crystal  theory  remark  result
I4/mmm WSi2(001) on P41212 Ti5Si4(001)  r2SCAN+rVV10  -  W_sep 4.15 J m-2; d_min (film–substrate) 2.33 Å; contact potential difference V_CPD 0.607 eV
Fm-3m Ni(111) on R-3 ZnGeO3(0001)  r2SCAN+rVV10  this method failed a lab check: work of separation  W_sep 1.20 J m-2
R-3c AlF3(01-12) on I-42m Zr3GeO8(001)  r2SCAN+rVV10  -  W_sep 1.39 J m-2; d_min (film–substrate) 1.90 Å; interface dipole (ID) 2.95 eV
film of orthorhombic BaTiO₃(100) on Rb₂P₃(011)  r2SCAN+rVV10  -  W_sep 0.784 J m-2; d_min (film–substrate) 2.71 Å; interface dipole (ID) 1.70 eV
film of Te(10-10) on SrO(100)  r2SCAN+rVV10  -  W_sep 0.444 J m-2; d_min (film–substrate) 2.23 Å; interface dipole (ID) 1.45 eV
film of Ti(0001) on SrTe(100)  r2SCAN+rVV10  this method failed a lab check: work of separation  W_sep 1.28 J m-2
P63mc InN(11-20) on P-3m1 Ba3MgNb2O9(10-12)  r2SCAN+rVV10  -  W_sep 1.16 J m-2; d_min (film–substrate) 2.07 Å; interface dipole (ID) 0.603 eV
P4/mmm CoPt(100) on F-43m TmNiSb(110)  r2SCAN+rVV10  this method failed a lab check: work of separation  W_sep 3.67 J m-2